First-principles data

V5Mo2 (I4/mmm), at 2.5 GPa / r2SCAN / volume 13.7 Å³/atom
Ga3B4P7 (I-4m2, no. 119), under biaxial strain of -3% in the (100) plane / PBEsol / volume 14.2 Å³/atom
KBrCl2 (R-3m, no. 166) / HSE06 / highest zone-centre vibration of the computed cell 282.3 cm⁻¹ / energy of mixing from KBr3 and KCl3 in the R-3m structure -89.53 meV/atom
PdSe2Br6 (P-1, no. 2), pressure: 4 GPa / HSE06+D3 / calculated band gap 2.04 eV